{"formula": "a single Sn adatom at a close-packed step of Cu(100)", "xc": "transition-state theory on r2SCAN+rVV10", "remark": "this method missed its lab check on barriers", "periphery-diffusion hopping rate per path along the foot of the step at 25 °C [s⁻¹]": 2.5e+08, "periphery-diffusion hopping rate per path along the foot of the step at 100 °C [s⁻¹]": 1.5e+09, "periphery-diffusion hopping rate per path along the foot of the step at 250 °C [s⁻¹]": 1.2e+10, "periphery-diffusion hopping rate per path along the foot of the step at 400 °C [s⁻¹]": 3.6e+10}
{"formula": "hydroxylated monoclinic ZrO2(-111), with 4.5 bridging OH per nm²", "case": "C atom (in C6H5S; bonded to H and 2 C; one of 5 alike) of reacted PhSH (split into C6H5S (on Zr) and H (on O)), coverage 0.75 per nm²", "xc": "PBEsol ΔSCF on r2SCAN+rVV10 geometries", "remark": "not checked against measurements; other products may be lower", "core-level C 1s binding-energy shift (relative to C bonded to H and 2 C in gaseous PhSH, a mean over 5 such atoms) [eV]": -1.39}
{"formula": "O at the coincidence interface of Ir(111) with β-Si3N4(0001)", "case": "one solute atom per 1.60 nm², matched at 25:3 surface cells, rotated by 30°, Si3N4 strained by 3.2% and 3.2%", "xc": "PBEsol", "remark": "the same calculation in r2SCAN missed its lab check; an idealized interface, with no sites tried inside the Si3N4; the fracture surfaces are metastable; includes a transfer of charge that parted faces wouldn't have", "Rice-Wang change in work of separation per solute atom, solute on the Si3N4 fracture surface (negative if embrittling) [eV]": 0.71}
{"formula": "Si on Al's site in a stack of amorphous Al2O3 between Mo(110) electrodes with 6.2 more O per nm²", "case": "9.3 Å from the electrode's outer plane at interface 2, in the amorphous Al2O3, at a site bonded to 4 O, 8.9×10¹³ per cm²", "xc": "HSE06", "remark": "one site in one model", "charge state at the electrode Fermi level [e]": 1, "number of electrons transferred from the defect to the electrode (Bader)": 0.47, "shortest bond length of the Si atom, to O [Å]": 1.600, "Bader effective charge of the Si atom (negative = electrons gained) [e]": 3.30}
{"formula": "gaseous MgF", "case": "name: magnesium monofluoride", "xc": "binary-encounter-Bethe (BEB) theory on G0W0 levels//ωB97X-D3(BJ)", "remark": "this method missed its lab check", "maximum of the total ionization cross section σ_ion(E) for electron collisions [Å²]": 4.22}
{"formula": "amorphous In-Ga-Zn oxide (In:Ga:Zn = 2:3:1)", "case": "In atom (neighbours O at 2.04, 2.07, 2.09, 2.09 and 2.32 Å; nearest metal Zn at 3.06 Å), defect-free, quenched sample 4", "xc": "HSE06 ΔSCF on r2SCAN geometries", "remark": "not checked against measurements; a learned potential made the glass", "In 3d core-level shift (CLS) from the mean In binding energy in the pristine film [eV]": -0.26}
{"formula": "non-crystalline Ga-Zn oxide of metal composition Ga:Zn = 2:1", "case": "O atom (neighbours Ga at 1.81 Å (which has 4 O), Ga at 1.91 Å (5 O), Zn at 1.93 Å (4 O); 3.1 Å from the defect) at interstitial H (charge -1; as H on metal; nearest metals Ga at 1.6 Å, Zn at 1.8 Å, Zn at 3.0 Å, Ga at 3.4 Å and Ga at 3.4 Å)", "xc": "HSE06 on r2SCAN geometries", "remark": "such values missed their lab check; a learned potential made the glass; usually not the lowest form at this charge", "¹⁷O NMR quadrupolar coupling parameter C_Q [MHz]": 5.72, "η (EFG)": 0.54}
{"formula": "a-In–Ga–Zn–O with cation ratio In:Ga:Zn = 1:3:6", "case": "O atom (bonded to 1 Ga and 2 Zn; 1.96 Å from the defect) at interstitial H (charge -1; as a hydroxyl; nearest metals Zn at 2.2 Å, Zn at 2.4 Å, Ga at 2.4 Å, Zn at 2.7 Å and Zn at 2.8 Å)", "xc": "HSE06 on r2SCAN geometries", "remark": "such values missed their lab check; a learned potential made the glass; metals trap two of the electrons, and in HSE06 such forms are almost never as stable as charge +1; includes a lasting rearrangement of the glass", "¹⁷O NMR quadrupolar coupling parameter C_Q [MHz]": -3.77}
{"formula": "ordered Hf0.5Zr0.5O2", "sg": "P2_1, no. 4", "case": "Ca_Hf center, ordered alloy", "xc": "r2SCAN", "calcium Bader net charge at a total defect charge of 0 [e]": 1.56, "calcium Bader net charge at a total defect charge of -2 [e]": 1.58}
{"formula": "the reaction SiH2I2* → SiHI2* + H* on Ni/Si-terminated NiSi(111) precovered with 1.9 acac per nm²", "case": "1.54 nm² cell, acac: acetylacetonate", "xc": "RPBE//rev-vdW-DF2", "remark": "a lower path may have been missed; the saddle is mainly another motion than the bond's breaking; the reactant is unbound in this method, so this means little", "activation energy from the adsorbed reactant [eV]": 0.32}
{"formula": "F-modified AlN(0001) surface (3 F per 4 top Al) after exchanging 2.0 N per nm² for 3 F each", "case": "reaction N(surface) + 3 HF(g) → 3 F(surface) + NH3(g), 1.00 nm² supercell", "xc": "rev-vdW-DF2//r2SCAN+rVV10", "remark": "not checked against measurements; a rebuilt layer, which a real surface needn't reach; the polar slab has an unscreened field", "mean energy change of the reaction on going from zero to this coverage [eV]": -4.10, "average ΔE of reaction over the coverage range from 1.0 per nm² to the present coverage [eV]": -4.29}
{"formula": "Cl interstitial in amorphous In-Ga-Zn-O (In:Ga:Zn = 2:2:1)", "case": "mean across sites", "xc": "DD-PBE0", "remark": "a learned potential made the glass; not checked against measurements; a lower hop is often missed; one hop doesn't show how mobile it is", "minimum hopping barrier Eb of Cl in charge state -1 [eV]": 1.42}
{"formula": "solid Cr(C9H10S)(CO)3 (C9H10S has SMILES CC1SCc2ccccc21)", "case": "crystallizing as discrete molecules in P21, with Z = 2 for the primitive cell", "xc": "rev-vdW-DF2", "remark": "this method missed its lab check on differences between like compounds; probably too high, as the crystal has no thermal expansion or disorder", "molar sublimation entropy Δ_subS_m(298 K, 1 bar) [J/(mol K)]": 221}
{"formula": "N_O defect in a-In-Ga-Zn-O with a cation ratio of In:Ga:Zn = 5:1:3", "case": "mean across sites", "xc": "HISS", "remark": "a learned potential made the glass; not checked against measurements, and a related check on crystals missed; a single hole may be bound too weakly", "effective U parameter (correlation energy) [eV]": 0.13}
{"formula": "Mo(110) (clean)", "case": "band of the antisymmetric deformation of CH3 bonded to O (2 modes per cell) at the reacting site before the step OMe* → H2C=O* + H* (earlier: OMe is adsorbed alone), 1.1 nm² surface cell", "xc": "r2SCAN+rVV10", "remark": "such values missed their lab check in r2SCAN+rVV10", "harmonic band position averaged over modes with intensities as weights [cm⁻¹]": 1466, "harmonic band position after H → D exchange [cm⁻¹]": 1059}
{"formula": "amorphous In-Ga-Zn oxide (In:Ga:Zn = 1:1:4)", "case": "Zn atom (with a share of the trapped electrons; neighbours O at 1.94, 1.96 and 2.13 Å; nearest metal Zn at 2.53 Å; 1.61 Å from the defect) at an O vacancy (charge 0; the missing O was bonded to 1 In and 2 Zn; nearest metals Zn at 1.6 Å, Zn at 1.7 Å, In at 1.8 Å, Zn at 2.8 Å and In at 3.0 Å)", "xc": "r2SCAN", "remark": "not checked against measurements; a learned potential made the glass; with the core hole its sign may differ", "ΔEB(Zn 1s, initial state) with respect to the pristine-film Zn average [eV]": 0.89, "defect-induced initial-state shift in the Zn 1s binding energy of the same atom [eV]": 1.00}
{"formula": "non-crystalline In-Ga oxide of metal composition In:Ga = 2:1", "case": "O atom (bonded to 3 In and 1 Ga; 3.35 Å from the defect) at interstitial H (charge -1; as a hydroxyl; nearest metals In at 2.1 Å, In at 2.4 Å, In at 2.4 Å, In at 2.7 Å and In at 2.8 Å)", "xc": "r2SCAN", "remark": "such values missed their lab check; a learned potential made the glass; the structure isn't a minimum in HSE06; it may ionize in a larger cell; metals trap two of the electrons, and in HSE06 such forms are almost never as stable as charge +1", "¹⁷O NMR quadrupolar coupling parameter C_Q [MHz]": -1.84, "η (EFG)": 0.81}
{"formula": "oxygen interstitial close to the amorphous Al2O3/amorphous InGaZnO4 interface", "case": "defect 3.0 Å deep in amorphous InGaZnO4 from interface 2, attached to 1 In, 1 O and 1 Zn when its charge is 0, to 1 Al, 2 In and 1 Zn when it is -2", "xc": "TASK", "remark": "one site in one model; a metastable level in HSE06; the glass itself may hold the carrier; includes a wider rearrangement of the stack; not converged with the cell's size; its depth differs with its charge; the same calculation in HSE06 missed its lab check", "(-1/-2) charge transition level above the VBM of amorphous InGaZnO4 [eV]": 0.39}
{"formula": "Mo_6/α-MoO3(010) (clean surface)", "case": "most stable cluster geometry obtained, surface reaction not included", "xc": "rev-vdW-DF2", "remark": "the same calculation in r2SCAN+rVV10 missed its lab check; an atom lies within the surface; a larger cell may hold a lower, longer shape", "energy released per atom when isolated adatoms aggregate into the cluster (positive if exothermic) [eV]": 0.23, "energy to remove one atom from the cluster as an isolated adatom [eV]": -0.37, "energy per metal atom referenced to the bulk phase of the metal [eV]": 1.10, "E_bind per atom, free-atom reference (positive = stable) [eV]": 5.66, "dissociation energy into adsorbed 3-atom and 3-atom clusters [eV]": -0.93}
{"formula": "sinoite (disilicon dinitride oxide)", "case": "F_O-F_O pair, charge -1, spin 1/2, about Cs symmetry, nucleus: N with 3 Si at 1.72 to 1.77 Å, 1.77 Å from the atom with the most spin, mean of 2 alike", "xc": "HSE06", "remark": "this charge is never the stable one", "¹⁴N principal hyperfine coupling constant (smallest in magnitude) [MHz]": 16.0, "¹⁴N A-tensor eigenvalue of intermediate magnitude [MHz]": 16.2, "largest-magnitude principal component of the nitrogen-14 hyperfine interaction [MHz]": 21.1, "core-polarization contribution to the ¹⁴N isotropic hyperfine coupling constant [MHz]": -1.11}
{"formula": "vanadium disilicide (VSi2)", "sg": "P6_222, no. 180", "case": "F diffusing interstitially, highest saddle point on the [001] migration path, F adjacent to 2 Si and 1 V", "xc": "r2SCAN", "Bader charge on F [e]": -1.03, "volume of the F atom's Bader basin [Å^3]": 8.0}
{"formula": "reaction Pt(Cp)* + H* → Pt* + CpH* on Pt(111)", "xc": "harmonic transition-state theory on r2SCAN+rVV10//rev-vdW-DF2", "remark": "the same calculation in rev-vdW-DF2 missed its lab check on barriers; the saddle is only one stage's, and another may be higher; DFT didn't follow the whole path", "log10 of the forward rate constant in site⁻¹ s⁻¹ at 200 °C and unit coverages": -1.0, "log10 of the forward rate constant in site⁻¹ s⁻¹ at 300 °C and unit coverages": 1.4, "log10 of the forward rate constant in site⁻¹ s⁻¹ at 400 °C and unit coverages": 3.1, "log10(k_rev/s⁻¹) at 300 °C, per site at unit coverages": 5.3}
{"formula": "hydroxylated (111) surface of bixbyite Y2O3 with a bridging OH density of 3.1 nm⁻²", "case": "band of the symmetric C-H stretch of CH3 bonded to Si (3 modes per cell) at the reacting site after the step O-H* + SiMe3(NMe2) → O-SiMe3* + HNMe2, 1.9 nm² surface cell", "xc": "rev-vdW-DF2", "remark": "not checked against measurements; the product may have lower forms", "per-cell infrared absorption intensity for light polarized normal to the surface [km/mol]": 4.2}
{"formula": "amorphous InGaZnO4 of low density (4.75 g/cm³)", "case": "H atom (neighbours Ga at 1.60 Å (which has 3 O), In at 2.33 Å (4 O); nearest O at 2.74 and 2.78 Å) at an O vacancy holding one H (charge 0; as H on metal; the missing O was bonded to 2 In and 1 Ga; nearest metals Ga at 1.8 Å, In at 2.3 Å, Zn at 2.9 Å, In at 3.0 Å and Ga at 3.1 Å)", "xc": "HSE06 on r2SCAN geometries", "remark": "a learned potential made the glass; this form is never the stable one in HSE06", "s-projected atomic spin population (PAW sphere) [electrons]": 0.002}